One impact of a neutral 50 eV Ar atom on hydroxylated monoclinic HfO2(-111), with 2.3 terminal OH, 2.3 bridging OH and 2.3 H2O per nm² (incident along the normal, aimed at a point 0.1 Å from the highest Hf atom, on a line that passes 1.78 Å from O 1.0 Å below the top and 0.10 Å from Hf 2.1 Å below the top, slab at 0 K, at the moment of the greatest force on the projectile) was studied in r2SCAN molecular dynamics (remark: the pseudopotentials make the closest collision's repulsion too high; one trajectory, not a mean), where its force on the bombarding species equals 145.5 eV/Å, its d(projectile–nearest Hf) equals 1.38 angstrom and its height of the topmost host atom minus that of the projectile equals 0.78 angstrom.